Simulation summary

1. S1 Se8 Sr10 Te1 (Cmmm): r²SCANh (remark: doubtful: it includes the strain energy of another functional's geometry) enthalpy of mixing ΔH_mix from the I4/mmm end members Sr5SSe4 and Sr5TeSe4 4.405 meV/atom